Calculated properties

When Ti$_{3}$NbAl$_{2}$C$_{2}$ (space group P3m1, no. 156) is calculated with DFT (r2SCAN), the calculated E$_{gap}$ is 0.0 eV.
We ran DFT (r2SCAN) on Hf substituting for Y in AlB2-type YB2 (space group P6/mmm) (1 in 8) and found that its substitution energy is -0.9 eV.
When In$_{3}$Ga$_{2}$AlP$_{6}$ (space group Pm, no. 6) is calculated with PET-OMat-S (machine-learned potential), the bulk modulus is 69 GPa.
When BaPtZnGa (space group R3m, no. 160) is calculated with DFT (r2SCAN) (remark: doubtful), the density of states N(E) averaged over approximately E$_{F}$ ± 0.4 eV is 0.461 states/eV per atom.